Calculated properties

Q: What does r2SCAN+rVV10 give for IrPtB (Pnma)?
A: The density ρ is 18.17 g/cm3, the E_coh per atom is 6.82 eV per atom and the N(EF) is 0.504 per eV per atom.

Task: estimate the r2SCAN+U result for double perovskite Ba2MgMoO6.
Answer: V/N 13.3 Å³/atom

Task: estimate the r2SCAN+rVV10 result for Y7Bi3Te6 (P-31m).
Answer: net magnetization 0.00 μ_B/atom

Task: estimate the HSE result for YIrO3 (Pnma).
Answer: calculated VBM–CBM gap 2.80 eV